Calculated properties

At the mBJ level, TaSrSbO6 in P312, #149 (remark: doubtful) shows a harmonic average of the effective mass of holes over crystal directions of 5.023 m0.

According to DFT-PBEsol, Mg6Cd2S5Te3 in P3m1, #156 ((0001) biaxial strain, ε = -0.5%) has a harmonic average of the effective mass of holes over crystal directions of 0.324 m0, an E_strained − E_unstrained of 0.389 meV atom⁻¹ and a half-trace of the in-plane stress tensor (compression negative) of -0.410 GPa.

At the GLLB-SC level, β-KrF2 in P42/mnm, #136 (at a pressure of 3 GPa) shows a harmonic average of the effective mass of holes over crystal directions of 2.080 m0.

At the SOGGA level, CdMgO2 in P4/nmm, #129 shows a harmonic average of the effective mass of holes over crystal directions of 0.707 m0.

According to WC, TiSiC2 in P63mc, #186 (same cell size and shape as HfSiC2) (remark: doubtful) has a harmonic average of the effective mass of holes over crystal directions of 1.693 m0.

At the DFT-PBEsol level, BaSi7P10 in P1, #1 ((001) biaxial strain, ε = -1.6%) shows a harmonic average of the effective mass of holes over crystal directions of 0.750 m0, an E_strained − E_unstrained of 4.673 meV atom⁻¹ and a half-trace of the in-plane stress tensor (compression negative) of -2.316 GPa.

At the DFT-PBEsol level, Zn4MgSSe4 in I-4m2, #119 shows a harmonic average of the effective mass of holes over crystal directions of 0.299 m0, a G_VRH of 25.21 GPa, an E_VRH of 66.80 GPa, a C11 of 106.1 GPa and a C12 of 31.41 GPa.

At the PBEsol+D3(BJ) level, InS in P63/mmc, #194 (at a pressure of 8 GPa) shows a harmonic average of the effective mass of holes over crystal directions of 0.288 m0.

According to DFT-r2SCAN, Bi2CuKO2Se2 in P-4m2, #115 (same cell size and shape as AgCuBi2O2Se2) has a harmonic average of the effective mass of holes over crystal directions of 0.667 m0.

At the DFT-r2SCAN level, TlTaO3 in Fd-3m shows a harmonic average of the effective mass of holes over crystal directions of 0.768 m0.

At the GLLB-SC level, CO2-III in Cmce, #64 (+2.4% strain along [100], no Poisson relaxation) shows a harmonic average of the effective mass of holes over crystal directions of 4.569 m0.

According to rVV10, C5H5NTe3 in P-1, #2 (remark: doubtful: the gap is so narrow that the bands may be inverted) has a harmonic average of the effective mass of holes over crystal directions of 1.526 m0.

At the mTASK level, CrBaO4 in I41/a, #88 shows a harmonic average of the effective mass of holes over crystal directions of 2.623 m0.

At the AK13 level, Sn2ZrS3Se3 in Cm, #8 (remark: doubtful) shows a harmonic average of the effective mass of holes over crystal directions of 0.475 m0.

According to mBJ, ScHfNO2 in I212121 (+2% biaxial strain in the (001) plane, other dimensions held) has a harmonic average of the effective mass of holes over crystal directions of 1.121 m0.

At the DFT (LDA) level, Cu3K2RbSb2 in R-3m, #166 shows a harmonic average of the effective mass of holes over crystal directions of 0.572 m0.

At the AM05 level, SrMgO4 in C2 (+0.5% biaxial strain in the (100) plane) shows a harmonic average of the effective mass of holes over crystal directions of 1.905 m0.

According to optB88-vdW, CdClI in C2/m, #12 (remark: doubtful) has a harmonic average of the effective mass of holes over crystal directions of 0.777 m0.

At the r²SCAN+D3(BJ) level, C4HN5 in P21/c, #14 (+1.5% strain along [100], no Poisson relaxation) shows a harmonic average of the effective mass of holes over crystal directions of 6.081 m0.

According to DFT-r2SCAN, anticotunnite Li2O (uniaxially strained by +1.5% along [001]) has a harmonic average of the effective mass of holes over crystal directions of 1.560 m0.

At the BEEF-vdW level, TaLaN2O in P4mm, #99 (remark: doubtful) shows a harmonic average of the effective mass of holes over crystal directions of 1.123 m0.

According to HLE17, PbZn4S3Se2 in R3m has a harmonic average of the effective mass of holes over crystal directions of 0.634 m0.

At the DFT-r2SCAN level, VAu3SSe3 in R3m, #160 shows a harmonic average of the effective mass of holes over crystal directions of 0.451 m0, a G_VRH of 15.24 GPa, an E_VRH of 39.97 GPa, a C11 of 53.77 GPa and a C12 of 23.61 GPa.

According to DFT-PBEsol, Zn2BeSe2Te in P3m1, #156 has a harmonic average of the effective mass of holes over crystal directions of 0.293 m0.

At the HSE06+D3(BJ) level, C23H6F10O2S2 in P-1, #2 (remark: doubtful) shows a harmonic average of the effective mass of holes over crystal directions of 2.660 m0.

According to HSE06+D3, PdHf2S6 in P-1, #2 (remark: doubtful: two programs disagree under rev-vdW-DF2) has a harmonic average of the effective mass of holes over crystal directions of 1.130 m0.

At the rev-vdW-DF2 level, As2SO2 in C2, #5 ((001) biaxial strain, ε = +4.5%) shows a harmonic average of the effective mass of holes over crystal directions of 1.058 m0, an E_strained − E_unstrained of 14.89 meV atom⁻¹ and a half-trace of the in-plane stress tensor (compression negative) of 2.671 GPa.

According to OFR2, SnK2MgS4 in P-42m, #111 (remark: doubtful) has a harmonic average of the effective mass of holes over crystal directions of 1.944 m0.

According to TM, AlGa5P4Sb2 in Pmm2, #25 has a harmonic average of the effective mass of holes over crystal directions of 0.249 m0.

At the rVV10 level, C5H4F2OS2 in C2/c, #15 ((100) biaxial strain, ε = +1%) (remark: doubtful) shows a harmonic average of the effective mass of holes over crystal directions of 3.233 m0.

In the lab, InP (F-43m) shows a hole mass of 0.4 m_e (298 K). At the optB86b-vdW level, InP shows a harmonic average of the effective mass of holes over crystal directions of 0.097 m0.

According to DFT-PBEsol, Ga2Na2SeTe3 in Fmm2, #42 ((010) biaxial strain, ε = -2.4%) has a harmonic average of the effective mass of holes over crystal directions of 0.452 m0, an E_strained − E_unstrained of 7.077 meV atom⁻¹ and a half-trace of the in-plane stress tensor (compression negative) of -1.751 GPa.